Relaxed structures from a DFT study of interstitial Mg at the perfect screw dislocation in BN (F-43m)

They can include metastable forms and reference structures, such as a clean host or a free molecule. Learned potentials proposed many of the starting structures, and made any amorphous part.

The defect in the perfect supercell (B288MgN288, charge -2), relaxed in r2SCAN:
577
Lattice="13.2641 -12.5055 0 13.2641 12.5055 0 0 0 10.2107" pbc="T T T"
N 13.248 -10.941 0.002
B 14.719 -10.424 0.001
N 14.706 -8.863 0.002
N 10.306 -8.845 0.002
B 11.778 -8.332 0.001
B 16.181 -8.349 0.002
N 7.366 -6.76 0
N 11.775 -6.77 0.001
N 16.161 -6.78 0.007
B 13.247 -6.254 0.002
B 17.623 -6.262 0.014
B 8.837 -6.241 0
N 13.247 -4.691 0.002
N 17.604 -4.683 0.032
B 10.31 -4.163 -0.001
B 14.719 -4.172 0.005
B 19.075 -4.165 0.01
N 14.728 -2.607 0.002
N 19.136 -2.578 0.008
N 23.57 -2.588 0.013
B 16.204 -2.083 0.005
B 20.618 -2.003 0.013
N 2.933 -0.525 -0.001
N 16.209 -0.516 0.002
N 25.047 -0.512 0.004
N 20.607 -0.446 0.032
B 17.682 0.01 0.004
B 22.099 0.034 0.008
B 26.516 0.001 0.002
N 4.388 1.545 -0.001
N 17.685 1.576 0.002
N 22.1 1.592 0.006
B 19.155 2.105 0.004
B 23.573 2.099 0.003
N 5.754 3.617 0.001
N 19.158 3.666 0.001
B 20.629 4.185 0.001
B 8.328 6.665 0.048
B 10.297 8.324 0.048
B 11.775 10.423 0.004
N 7.088 5.87 0.053
N 8.83 7.943 0.249
B 5.136 4.151 1.244
B 12.514 -10.419 1.278
N 12.508 -8.856 1.279
N 16.896 -8.863 1.291
B 9.572 -8.325 1.278
B 13.981 -8.34 1.28
N 9.571 -6.764 1.277
N 13.973 -6.776 1.282
N 18.326 -6.768 1.317
B 15.444 -6.257 1.286
B 6.631 -6.238 1.275
B 11.043 -6.248 1.277
B 19.754 -6.217 1.325
N 6.631 -4.677 1.274
N 11.043 -4.687 1.276
N 15.438 -4.69 1.29
N 19.824 -4.637 1.325
B 8.102 -4.156 1.274
B 12.517 -4.17 1.278
B 16.908 -4.168 1.295
N 3.683 -2.598 1.274
N 8.104 -2.597 1.273
N 12.524 -2.611 1.275
N 16.93 -2.596 1.287
N 21.336 -2.525 1.327
B 5.156 -2.069 1.274
B 9.578 -2.078 1.272
B 13.998 -2.088 1.277
B 18.41 -2.071 1.286
B 22.828 -2.064 1.29
N 0.727 -0.52 1.278
N 5.154 -0.513 1.274
N 9.584 -0.522 1.271
N 14.005 -0.526 1.274
N 18.411 -0.501 1.286
N 22.835 -0.498 1.285
B 2.199 0.002 1.276
B 6.63 0.025 1.269
B 11.062 -0.011 1.272
B 15.477 0 1.276
B 19.882 0.04 1.294
B 24.308 0.008 1.28
N 11.077 1.534 1.272
N 2.189 1.559 1.279
N 6.631 1.579 1.27
N 15.483 1.564 1.274
N 19.886 1.597 1.288
N 24.306 1.573 1.279
B 3.666 2.087 1.272
B 8.107 2.113 1.257
B 12.545 2.07 1.27
B 16.952 2.091 1.276
B 21.362 2.105 1.282
N 12.566 3.63 1.272
N 8.164 3.658 1.294
N 16.957 3.656 1.274
N 21.364 3.666 1.279
B 9.648 4.122 1.288
B 14.024 4.163 1.271
B 18.424 4.183 1.276
N 9.749 5.648 1.349
N 14.032 5.728 1.272
N 18.427 5.745 1.275
B 11.124 6.236 1.29
B 15.489 6.257 1.272
N 11.083 7.811 1.292
N 15.484 7.821 1.273
B 12.536 8.335 1.279
B 16.951 8.348 1.273
N 12.526 9.902 1.278
B 13.994 10.423 1.276
B 21.319 -4.067 1.377
N 10.314 -2.605 2.55
B 7.367 -2.07 2.548
N 7.369 -0.513 2.547
N 11.799 -0.536 2.548
B 4.419 0.013 2.549
B 8.845 0.008 2.544
B 13.271 -0.009 2.549
N 8.854 1.561 2.543
N 13.282 1.551 2.547
B 5.898 2.1 2.541
B 14.75 2.081 2.548
N 14.76 3.644 2.547
N 5.891 3.652 2.544
B 7.377 4.175 2.524
B 16.224 4.174 2.549
N 7.358 5.742 2.542
N 16.228 5.738 2.548
B 8.863 6.248 2.532
B 17.692 6.265 2.55
N 17.691 7.827 2.55
B 14.747 8.341 2.55
N 13.249 -10.941 2.555
B 14.723 -10.421 2.554
N 14.71 -8.86 2.56
N 10.305 -8.849 2.555
B 11.777 -8.334 2.555
B 16.187 -8.341 2.556
N 7.366 -6.76 2.552
N 11.774 -6.771 2.555
N 16.169 -6.774 2.571
B 13.247 -6.254 2.557
B 17.637 -6.255 2.574
B 8.837 -6.242 2.553
N 8.837 -4.681 2.551
N 13.246 -4.692 2.557
N 17.645 -4.679 2.576
B 5.895 -4.154 2.55
B 10.309 -4.164 2.551
B 14.719 -4.171 2.56
B 19.121 -4.144 2.58
N 5.894 -2.595 2.55
N 14.728 -2.606 2.557
N 19.135 -2.576 2.578
N 23.576 -2.598 2.56
B 2.946 -2.075 2.551
B 11.79 -2.09 2.55
B 16.204 -2.082 2.56
B 20.612 -2.041 2.584
N 2.942 -0.516 2.552
N 16.208 -0.516 2.556
N 20.616 -0.483 2.576
N 25.046 -0.517 2.556
B 17.681 0.009 2.56
B 22.096 0.016 2.563
B 26.518 0.001 2.554
N 4.414 1.568 2.55
N 17.685 1.575 2.556
N 22.098 1.58 2.559
B 10.341 2.059 2.55
B 19.155 2.105 2.559
B 23.571 2.092 2.556
N 10.378 3.596 2.566
N 19.158 3.666 2.555
B 11.83 4.147 2.552
B 20.629 4.184 2.554
N 11.855 5.718 2.56
B 13.299 6.247 2.554
N 8.834 7.835 2.596
N 13.286 7.816 2.551
B 10.317 8.335 2.561
N 14.739 9.905 2.551
B 11.784 10.421 2.554
B 12.515 -10.42 3.831
N 12.51 -8.856 3.832
N 16.937 -8.857 3.83
B 9.57 -8.328 3.83
B 13.984 -8.338 3.833
N 9.57 -6.766 3.829
N 13.977 -6.775 3.836
N 18.409 -6.772 3.838
B 15.452 -6.255 3.839
B 6.632 -6.238 3.828
B 11.041 -6.249 3.83
N 6.631 -4.678 3.827
N 11.042 -4.688 3.828
N 15.451 -4.689 3.839
N 19.881 -4.682 3.846
B 8.102 -4.157 3.827
B 12.515 -4.171 3.829
B 16.93 -4.167 3.843
B 21.369 -4.171 3.844
N 3.686 -2.597 3.827
N 8.104 -2.598 3.826
N 12.523 -2.612 3.827
N 16.934 -2.598 3.841
N 21.36 -2.59 3.849
B 5.158 -2.071 3.826
B 9.578 -2.081 3.825
B 13.997 -2.089 3.829
B 18.411 -2.073 3.846
B 22.835 -2.083 3.839
N 0.73 -0.518 3.829
N 5.157 -0.513 3.826
N 9.584 -0.526 3.822
N 14.005 -0.528 3.826
N 18.413 -0.505 3.841
N 22.835 -0.512 3.836
B 2.205 0.005 3.828
B 6.633 0.013 3.823
B 11.064 -0.015 3.823
B 15.477 0 3.829
B 19.887 0.019 3.844
B 24.308 0.002 3.833
N 11.077 1.532 3.821
N 2.201 1.565 3.829
N 6.635 1.568 3.824
N 15.484 1.563 3.826
N 19.888 1.585 3.837
N 24.306 1.568 3.832
B 3.681 2.09 3.826
B 8.114 2.088 3.816
B 12.547 2.067 3.821
B 16.953 2.091 3.829
B 21.362 2.097 3.834
N 8.118 3.646 3.816
N 12.566 3.628 3.821
N 16.959 3.656 3.826
N 21.363 3.662 3.831
B 9.605 4.145 3.807
B 5.159 4.17 3.822
B 14.028 4.162 3.822
B 18.425 4.184 3.828
N 9.601 5.715 3.805
N 14.037 5.728 3.823
N 18.428 5.746 3.827
B 11.08 6.239 3.812
B 6.632 6.255 3.834
B 15.495 6.257 3.825
N 11.072 7.81 3.822
N 15.49 7.822 3.824
B 12.54 8.334 3.823
B 16.954 8.348 3.826
N 12.528 9.901 3.829
B 13.998 10.424 3.828
N 13.253 -10.941 5.106
B 14.729 -10.42 5.106
N 10.304 -8.851 5.106
N 14.723 -8.858 5.106
B 11.776 -8.335 5.106
B 16.205 -8.338 5.108
N 7.366 -6.76 5.104
N 11.773 -6.772 5.106
N 16.194 -6.775 5.11
B 13.245 -6.254 5.107
B 17.68 -6.255 5.115
B 8.836 -6.242 5.105
N 8.837 -4.682 5.104
N 13.245 -4.691 5.105
N 17.668 -4.688 5.115
B 5.895 -4.155 5.104
B 10.309 -4.165 5.104
B 14.718 -4.171 5.107
B 19.155 -4.172 5.125
N 5.895 -2.596 5.103
N 10.314 -2.607 5.102
N 14.727 -2.606 5.107
N 19.15 -2.598 5.122
N 23.581 -2.607 5.108
B 2.946 -2.075 5.104
B 7.368 -2.073 5.102
B 11.791 -2.093 5.101
B 16.204 -2.081 5.111
B 20.629 -2.083 5.128
N 2.944 -0.516 5.104
N 7.37 -0.517 5.101
N 11.8 -0.541 5.097
N 16.207 -0.516 5.107
N 20.624 -0.506 5.116
N 25.047 -0.519 5.107
B 4.42 0.01 5.103
B 8.847 0.001 5.098
B 13.272 -0.012 5.1
B 17.68 0.009 5.111
B 22.098 0.006 5.113
B 26.52 0.001 5.106
N 13.284 1.548 5.095
N 4.417 1.567 5.104
N 8.854 1.555 5.093
N 17.685 1.576 5.107
N 22.098 1.575 5.109
B 5.899 2.091 5.102
B 10.336 2.06 5.085
B 14.752 2.079 5.099
B 19.155 2.105 5.107
B 23.57 2.089 5.108
N 5.896 3.648 5.103
N 10.349 3.613 5.073
N 14.765 3.643 5.096
N 19.158 3.667 5.104
B 11.82 4.148 5.083
B 7.381 4.164 5.098
B 16.227 4.173 5.1
B 20.629 4.184 5.105
N 7.376 5.727 5.105
N 11.828 5.713 5.079
N 16.233 5.738 5.099
B 8.864 6.227 5.08
B 13.293 6.246 5.089
B 17.694 6.265 5.102
N 8.852 7.806 5.073
N 13.291 7.813 5.092
N 17.691 7.827 5.103
B 10.332 8.325 5.095
B 14.75 8.34 5.098
N 14.74 9.904 5.103
B 11.786 10.418 5.107
B 9.616 4.122 6.339
N 9.627 5.664 6.316
B 11.098 6.227 6.346
N 11.114 7.803 6.348
B 12.515 -10.42 6.382
N 12.509 -8.856 6.381
N 16.936 -8.859 6.382
B 9.571 -8.327 6.382
B 13.983 -8.339 6.381
N 9.57 -6.765 6.381
N 13.976 -6.776 6.38
N 18.411 -6.777 6.39
B 15.45 -6.257 6.381
B 6.631 -6.239 6.38
B 11.042 -6.248 6.381
N 6.631 -4.678 6.38
N 11.042 -4.688 6.381
N 15.441 -4.69 6.376
N 19.892 -4.697 6.398
B 8.102 -4.157 6.38
B 12.516 -4.171 6.381
B 16.914 -4.171 6.379
B 21.409 -4.215 6.36
N 3.684 -2.597 6.38
N 8.104 -2.599 6.379
N 12.523 -2.612 6.38
N 16.933 -2.599 6.385
N 21.372 -2.605 6.402
B 5.157 -2.072 6.38
B 9.578 -2.082 6.378
B 13.997 -2.089 6.381
B 18.415 -2.078 6.393
B 22.838 -2.09 6.394
N 0.731 -0.519 6.381
N 5.156 -0.515 6.379
N 9.585 -0.529 6.373
N 14.005 -0.528 6.379
N 18.413 -0.505 6.385
N 22.836 -0.512 6.387
B 2.205 0.005 6.381
B 6.632 0.011 6.379
B 11.065 -0.019 6.367
B 15.477 -0.001 6.381
B 19.885 0.031 6.381
B 24.308 0.001 6.385
N 11.08 1.523 6.355
N 2.2 1.564 6.381
N 6.634 1.564 6.376
N 15.484 1.563 6.378
N 19.886 1.593 6.378
N 24.306 1.569 6.383
B 3.68 2.088 6.383
B 8.114 2.083 6.374
B 12.548 2.064 6.364
B 16.953 2.092 6.381
B 21.362 2.102 6.382
N 8.121 3.636 6.364
N 12.57 3.626 6.354
N 16.959 3.656 6.379
N 21.363 3.664 6.381
B 5.159 4.167 6.393
B 14.029 4.162 6.365
B 18.425 4.183 6.38
N 14.041 5.728 6.361
N 18.428 5.745 6.38
B 6.641 6.245 6.404
B 15.495 6.257 6.371
N 15.486 7.821 6.377
B 12.551 8.33 6.366
B 16.952 8.348 6.379
N 12.53 9.9 6.38
B 13.997 10.424 6.381
N 8.994 7.687 7.46
N 17.61 -4.688 7.636
N 11.799 -0.537 7.65
N 20.611 -0.456 7.641
N 8.856 1.549 7.643
N 13.281 1.55 7.647
B 10.347 2.039 7.621
N 10.393 3.557 7.581
N 14.76 3.645 7.647
B 11.839 4.137 7.618
N 11.88 5.712 7.604
B 8.931 6.191 7.601
B 13.308 6.245 7.63
B 10.345 8.293 7.618
N 13.249 -10.942 7.657
B 14.722 -10.423 7.657
N 14.709 -8.862 7.653
N 10.306 -8.846 7.658
B 11.778 -8.332 7.658
B 16.184 -8.347 7.659
N 7.366 -6.76 7.657
N 11.775 -6.77 7.658
N 16.167 -6.78 7.651
B 13.247 -6.254 7.658
B 17.635 -6.267 7.658
B 8.837 -6.242 7.657
N 8.837 -4.681 7.657
N 13.247 -4.692 7.658
B 5.894 -4.155 7.656
B 10.31 -4.164 7.657
B 14.719 -4.172 7.658
B 19.082 -4.178 7.67
N 5.893 -2.596 7.656
N 10.314 -2.606 7.655
N 14.728 -2.607 7.659
N 19.141 -2.586 7.669
N 23.573 -2.607 7.661
B 2.943 -2.076 7.657
B 7.366 -2.071 7.656
B 11.79 -2.09 7.654
B 16.205 -2.084 7.661
B 20.627 -2.012 7.678
N 2.94 -0.518 7.657
N 7.368 -0.516 7.655
N 16.209 -0.517 7.659
N 25.047 -0.517 7.659
B 4.417 0.01 7.658
B 8.845 0.003 7.651
B 13.271 -0.009 7.652
B 17.683 0.009 7.661
B 22.101 0.028 7.66
B 26.517 -0.001 7.658
N 4.412 1.564 7.657
N 17.685 1.576 7.658
N 22.1 1.589 7.658
B 5.896 2.096 7.663
B 14.749 2.081 7.651
B 19.155 2.104 7.658
B 23.573 2.098 7.659
N 5.89 3.643 7.662
N 19.158 3.666 7.657
B 7.381 4.166 7.669
B 16.224 4.174 7.652
B 20.629 4.184 7.658
N 7.378 5.724 7.683
N 16.228 5.738 7.652
B 17.691 6.265 7.655
N 13.28 7.814 7.652
N 17.689 7.826 7.656
B 14.741 8.341 7.656
N 14.736 9.903 7.657
B 11.777 10.415 7.661
N 9.826 5.567 8.735
Mg 21.318 -4.114 8.836
B 9.678 4.077 8.84
B 12.517 -10.414 8.935
N 12.511 -8.853 8.934
N 16.889 -8.874 8.923
B 9.572 -8.325 8.935
B 13.981 -8.339 8.934
N 9.571 -6.764 8.934
N 13.975 -6.776 8.935
N 18.318 -6.81 8.927
B 15.445 -6.259 8.936
B 6.631 -6.238 8.933
B 11.043 -6.247 8.934
B 19.735 -6.241 8.944
N 6.631 -4.678 8.933
N 11.044 -4.687 8.934
N 15.441 -4.691 8.937
N 19.607 -4.746 8.938
B 8.102 -4.156 8.933
B 12.517 -4.17 8.934
B 16.91 -4.171 8.94
N 3.682 -2.598 8.933
N 8.103 -2.598 8.932
N 12.524 -2.611 8.933
N 16.931 -2.6 8.939
B 5.155 -2.07 8.932
B 9.578 -2.079 8.931
B 13.998 -2.088 8.934
B 18.412 -2.073 8.942
B 22.826 -2.023 8.945
N 0.724 -0.523 8.934
N 5.153 -0.514 8.932
N 9.584 -0.525 8.928
N 14.004 -0.526 8.932
N 18.414 -0.501 8.939
N 22.862 -0.46 8.939
B 2.197 0 8.934
B 6.628 0.022 8.934
B 11.063 -0.014 8.925
B 15.477 0 8.934
B 19.885 0.036 8.941
B 24.316 0.024 8.937
N 11.079 1.529 8.915
N 2.186 1.555 8.933
N 6.629 1.574 8.931
N 15.482 1.564 8.931
N 19.888 1.594 8.937
N 24.314 1.585 8.936
B 3.662 2.082 8.938
B 8.105 2.101 8.928
B 12.545 2.069 8.92
B 16.952 2.092 8.933
B 21.363 2.105 8.937
N 8.167 3.634 8.876
N 12.567 3.629 8.912
N 16.957 3.656 8.931
N 21.364 3.666 8.935
B 14.024 4.163 8.921
B 18.424 4.183 8.933
N 14.034 5.728 8.922
N 18.427 5.745 8.932
B 11.148 6.211 8.873
B 15.489 6.256 8.928
N 11.048 7.789 8.935
N 15.483 7.821 8.931
B 12.518 8.328 8.936
B 16.95 8.347 8.932
N 12.518 9.896 8.936
B 13.99 10.419 8.934
N 21.357 -2.311 8.955
B 5.126 4.138 8.971
B 9.232 5.539 10.084
N 8.838 -4.681 10.21
B 5.894 -4.154 10.209
N 5.894 -2.594 10.208
N 10.314 -2.605 10.208
B 2.94 -2.079 10.209
B 7.366 -2.069 10.208
B 11.79 -2.088 10.208
N 7.368 -0.511 10.207
N 11.798 -0.534 10.206
B 4.407 0.01 10.209
B 8.844 0.011 10.204
B 13.27 -0.007 10.206
N 8.855 1.564 10.201
N 13.28 1.553 10.203
B 5.871 2.141 10.209
B 10.351 2.054 10.197
B 14.748 2.082 10.206
N 10.407 3.571 10.188
N 14.758 3.645 10.204
B 11.836 4.136 10.195
B 16.222 4.174 10.207
B 7.943 4.484 10.185
N 11.851 5.71 10.197
N 16.226 5.738 10.206
B 13.292 6.243 10.202
B 17.691 6.265 10.208
N 13.275 7.812 10.208
N 17.689 7.827 10.208
B 14.739 8.339 10.207
N 14.733 9.901 10.209
